First-principles data

Q: What does DD-PBE0 on HSE06 geometries give for a palladium atom occupying a hafnium lattice site in monoclinic HfO₂ (charge +2, spin 1, about C1 symmetry, nucleus: O with 3 Hf at 2.03 to 2.19 Å, 2.7 Å from the atom with the most spin)?
A: The isotropic hyperfine parameter a for ¹⁷O is -6.00 MHz, the axial component of the ¹⁷O hyperfine tensor, (A∥ − A_iso)/2 is -5.89 MHz, the nuclear quadrupole coupling constant of ¹⁷O is -1.60 MHz and the ∫(ρ↑ − ρ↓) dV over the atom's Voronoi cell is 0.071 electrons.